ordered BeZn2Te0.5Se2.5 in Cm; DFT-r2SCAN; computed band gap 1.84 eV
SnSrS3 in R-3, (11-20) face, slab thickness = 13.6 Å; DFT-r2SCAN; mean distance to the nearest neighbour 2.594 Å; distance between the film's outermost nuclei 12.79 Å; shortest distance between two atoms 2.410 Å